First-principles data

MoP (P-6m2, No. 187), substitutional Co impurity at the P site by optB86b-vdW on r2SCAN geometries (remark: not checked against measurements) => defect formation energy of dissolved Co, chemical potentials fixed by bulk Co and bulk P 3.04 eV
amorphous hydrogenated carbon (a-C:H) containing 36 at.% hydrogen (C<sub>96</sub>H<sub>54</sub> model), one Kr atom, energetically preferred site in one glass model, centered 2.34 Å from the nearest atom of the unperturbed network, closest approach Kr–H at 2.44 Å by PBE0-D3(BJ) on r2SCAN+rVV10 geometries (remark: not checked against measurements; the glass is a bond-switching model) => insertion energy (from the gas phase, negative when bound) 0.55 eV
TiAl<sub>3</sub> (I4/mmm, No. 139), substitutional Ru impurity at the Ti site, element-rich limits at μ<sub>i</sub> = μ<sub>i</sub>(pure element) or where a vacancy formation energy reaches zero, other compounds neglected by RPBE on r2SCAN geometries (remark: not checked against measurements) => dissolution energy of Ru from bulk Ru (Ti-rich) 0.08 eV, dissolution energy of Ru from bulk Ru (Al-rich) -1.47 eV
TaN (P-62m, No. 189), bound H–vacancy pair, with the vacancy on the Ta site,, energetically most favorable Ta site, H adjacent to 3 Ta and 6 N, including the cost of creating the vacancy, relative to gas-phase H<sub>2</sub> and elemental Ta by RPBE on rescaled r2SCAN geometries (remark: not checked against measurements) => energy of solution ΔE<sub>sol</sub> (ZPE not included) 2.30 eV, impurity solution energy after r2SCAN zero-point correction 2.40 eV